First-principles data

When Mn on Ga's site next to S on N's site in wurtzite GaN (P63mc) (charge +1, spin 2, about Cs symmetry, nucleus: Ga with 4 N at 1.93 to 1.96 Å, 3.28 Å from the atom with the most spin, mean of 2 alike) is calculated with r2SCAN on HSE06 geometries (remark: the isotropic part lacks core polarization; in a test radical the isotropic part was over 25% off the all-electron value), the ⁶⁹Ga isotropic hyperfine coupling is 20.4 MHz and the Ga-69 dipolar hyperfine constant A_dip (A∥ = A_iso + 2A_dip) is 1.18 MHz.
When a defect pair of gallium-site lithium and gallium-site silicon in beta-gallium(III) oxide (C2/m) (charge 0, spin 1/2, on the Ga site with 4 O at a mean 1.84 Å and the Ga site with 4 O at a mean 1.84 Å, about C1 symmetry, nucleus: Ga with 4 O at 1.83 to 1.87 Å, 3.34 Å from the atom with the most spin) is calculated with DD-PBE0 on HSE06 geometries (remark: the isotropic part lacks core polarization), the ⁶⁹Ga isotropic hyperfine coupling is -14.0 MHz and the Ga-69 dipolar hyperfine constant A_dip (A∥ = A_iso + 2A_dip) is 0.48 MHz.